The removal of one surface atom as Ru(g) on bare Ru(10-10) following nitrogen adsorption, 13.1 × 10¹⁴ cm⁻² N added (surface area of 0.92 nm² per cell) was studied in r²SCAN+rVV10 (remark: not checked against measurements; a rebuilt layer, which a real surface needn't reach; an upper bound; r2SCAN+rVV10's magnetism here may be an artefact), where its removal energy (at the easiest site found, with any ligands taken from the surface) equals 7.06 eV.

The reaction O-AlMe(OH)* + H2O → O-Al(OH)2* + CH4 (co-reactant's ligand exchange; following O-H* + AlMe3 → O-AlMe2* + CH4 and then O-AlMe2* + H2O → O-AlMe(OH)* + CH4; the grafted Al is bonded to one O and one OH of the surface) on (101) face of α-cristobalite (SiO2) bearing 4.9 single silanols (≡Si–OH) per square nanometre (in-plane supercell area of 1.63 nm²) was studied in transition-state theory on RPBE//r²SCAN+rVV10 (remark: r2SCAN+rVV10 missed its lab check on barriers), where its log10 of the rate constant of crossing the barrier in s⁻¹ (from the adsorbed state, 400 °C) equals 3.5.

Within DFT-r2SCAN, zinc blende AlN with Sr on 25% of the cation sites and Sn on 25% of the cation sites (stress-free, one quasi-random Al24Sr12Sn12N48 cell) (remark: not checked against measurements) is found to have an energy relative to the wurtzite phase of 96.0 meV per formula unit.

The reaction O-Zr(C5H5)(NMe2)2* + H2O → O-Zr(C5H5)(NMe2)(OH)* + HNMe2 (co-reactant's ligand exchange; following O-H* + ZrCp(NMe2)3 → O-Zr(C5H5)(NMe2)2* + HNMe2; the grafted Zr is bonded to one O of the surface; one surface proton has also moved) on OH-terminated amorphous Ta2O5 (4.7 OH/nm²) (A = 1.27 nm² per surface cell) was studied in HSE06-D3(BJ)//r²SCAN+rVV10 (remark: r2SCAN+rVV10 missed its lab check on barriers; a barrierless path may exist; a lower path may exist; one patch of a glass that a learned potential made; the starting surface has a lower form), where its activation barrier (from an intermediate) equals 0.63 eV and its transition-state energy (relative to the separated reactants) equals -0.53 eV.

Within DFT-HSE06, Cr on Al's site in wurtzite AlN (P63mc) (net spin 2 μB at charge +1 and 3 μB at charge 0) (remark: the carrier changes its orbital on the way; from an extrapolated curve; such barriers missed their lab check, and real ones can be far lower) is found to have a classical capture barrier from the configuration-coordinate curves (electron capture at charge +1) of 1.48 eV.

Within r²SCAN molecular dynamics, the recoil ejection of AlF from the surface of aluminum (111) (clean starting surface, added fluorine coverage 7.3 nm⁻²) (one run with AlF recoiling as a unit at an initial 9.413 eV along the outward normal, bound to the surface by 3 Al–F bonds, its Al starting 1.58 Å below the uppermost atom, 0.83 nm² supercell at 0 K) is found to have a greatest force pulling the AlF back of 6.35 eV/Å, a rise of the AlF at the greatest force of 0.76 Å, an angle of its flight from the normal (as the AlF comes clear) of 14 degrees, a kinetic energy of its lateral motion (as the AlF comes clear) of 0.05 eV, a kinetic energy of its rotation and vibration (as the AlF comes clear) of 0.19 eV and a kinetic energy of the slab (as the AlF comes clear) of 1.01 eV.

Within optB88-vdW//rev-vdW-DF2, the reaction Rh(C2H4)2(Cp)* + O* → Rh(cyclo[CCHCHCHCH])(C2H4)2* + OH* on Rh(211) precovered with 7.9 O per nm² (in-plane cell area 1.78 nm²) (remark: the same calculation in rev-vdW-DF2 missed its lab check on clean surfaces' barriers; the layer rearranges into a higher form than its reference, and a lower one may exist; the clean surface's cell may differ in width) is found to have an energy of the transition state less that on the clean surface, both relative to the gas of 2.51 eV.

A Ga atom (bonded to 5 O; 3.64 Å from the defect) at an O vacancy with one H 2.3 Å away (charge -1; as H on metal; the missing O was bonded to 3 Ga; the metals nearest to the vacant site are Ga at 1.0 Å, Ga at 1.7 Å, Ga at 3.0 Å, Ga at 3.5 Å and Ga at 3.6 Å) in amorphous Ga2O3 was studied in DFT-r2SCAN (remark: not checked against measurements; a learned potential made the glass; metals trap two of the electrons; includes a lasting rearrangement of the glass; without the cell's charged background, about 0.2 eV higher per unit of positive charge; with the core hole its sign may differ), where its initial-state Ga 1s binding-energy shift (relative to its element's mean in the defect-free film) equals 0.20 eV and its initial-state Ga 1s binding-energy shift (relative to the same atom without the defect) equals -0.17 eV.

Within DFT-HSE06, Cd on Si's site in zinc-blende SiGe (F-43m) (an ordered alloy, charge -1, spin 1/2, about Cs symmetry, nucleus: Ge with 4 Si at 2.39 to 2.40 Å, 3.79 Å from the atom with the most spin) (remark: sensitive to the k-mesh; the isotropic part lacks core polarization) is found to have an isotropic ⁷³Ge hyperfine coupling a of -6.55 MHz and an axial ⁷³Ge hyperfine coupling b (A∥ = a + 2b) of -2.06 MHz.

An O atom (bonded to 2 In and 1 Zn; 3.71 Å from the defect) at two interstitial H from a split H2 (charge 0; as one H on metal and a hydroxyl; the metals nearest to either H are Zn at 1.6 Å, In at 2.7 Å, In at 2.8 Å, Zn at 2.8 Å and In at 3.1 Å) in non-crystalline In–Ga–Zn oxide with [In]:[Ga]:[Zn] = 2:1:2 was studied in LAK on r²SCAN geometries (remark: such values missed their lab check; a learned potential made the glass; the sign means little, as η is near 1), where its quadrupole coupling C_Q of ¹⁷O equals 4.37 MHz.

a single Ti adatom on Au(111) under 3% of biaxial compression was studied in transition-state theory on r²SCAN+rVV10 (remark: not checked against measurements; the adatom is metastable, as it's lower once it enters or rearranges the surface; a lower route may have been missed; the prefactor is assumed, and may be tenfold off), where its rate per path of exchange with a surface atom (25 °C) equals 30000 s⁻¹, its rate per path of exchange with a surface atom (100 °C) equals 1.2e+06 s⁻¹, its rate per path of exchange with a surface atom (250 °C) equals 8e+07 s⁻¹ and its rate per path of exchange with a surface atom (400 °C) equals 8.2e+08 s⁻¹.

Interstitial F in Aurivillius-phase SrBi2Ta2O9 (Cmc21) was studied in r²SCAN with HSE06 band edges (remark: a lower state may be missing), where its zero phonon line (electron capture at charge 0) equals 2.49 eV, its relaxation energy (electron capture at charge 0) equals 1.58 eV, its mean phonon energy (electron capture at charge 0) equals 53 meV, its lower bound on the Huang Rhys factor (electron capture at charge 0) equals 29.6, its classical barrier to nonradiative capture (electron capture at charge 0) equals 0.13 eV and its emission width at 300 K (electron capture at charge 0) equals 0.78 eV.

An O atom (bonded to 1 In and 2 Ga; to 1 In, 2 Ga and 1 Zn without the defect; 3.12 Å from the defect) at an O vacancy (charge +2; the missing O was bonded to 1 In, 1 Ga and 2 Zn; nearest metals Zn at 1.9 Å, Ga at 2.2 Å, In at 2.6 Å, Zn at 2.7 Å and Zn at 3.0 Å) in a-InGaZnO4 at a low density of 4.75 g/cm³ was studied in DFT-r2SCAN (remark: such values missed their lab check; a learned potential made the glass; includes a lasting rearrangement of the glass; the sign means little, as η is near 1), where its quadrupole coupling C_Q of ¹⁷O equals -3.79 MHz and its field-gradient asymmetry η equals 0.90.

Barium substituting for hafnium complexed with zirconium substituting for hafnium in monoclinic HfO2 (charge -1, spin 1/2, about C1 symmetry, nucleus: O with 1 O at 2.04 Å and 4 Hf at 2.12 to 2.74 Å, with the most spin) was studied in PBEsol on HSE06 geometries (remark: this charge is never the stable one), where its isotropic ¹⁷O hyperfine coupling a equals -63.2 MHz, its axial ¹⁷O hyperfine coupling b (A∥ = a + 2b) equals -74.4 MHz, its quadrupole coupling eQVzz/h of ¹⁷O equals -6.20 MHz and its net spin on the atom (in its Voronoi cell) equals 0.466 electrons.

interstitial Si near the interface of SiO2 on Si3N4 (6.6 Å into the amorphous Si3N4 from interface 2, bonded to 4 N at charge +4, bonded to 1 H + 2 N + 1 Si at charge -2) was studied in HISS (remark: one site in one model; a metastable level in HSE06; the glass itself may hold the carrier; its rebonding leaves an atom further out short of a bond; the defect moves or rebonds away from this site; not converged with the cell's size; the same calculation in HSE06 missed its lab check), where its transition level above valence band of amorphous Si3N4 (+3/+2) equals 0.85 eV.

Within binary-encounter-Bethe (BEB) theory on G0W0 levels//ωB97X-D3(BJ), gaseous InH2(NH2) (name: amidodihydridoindium) (remark: not checked against measurements) is found to have an electron-impact ionization rate coefficient (Maxwellian electrons, kT = 2 eV) of 2.9e-16 m³/s, an electron-impact ionization rate coefficient (Maxwellian electrons, kT = 3 eV) of 2.1e-15 m³/s, an electron-impact ionization rate coefficient (Maxwellian electrons, kT = 5 eV) of 1.3e-14 m³/s and an electron-impact ionization rate coefficient (Maxwellian electrons, kT = 10 eV) of 6e-14 m³/s.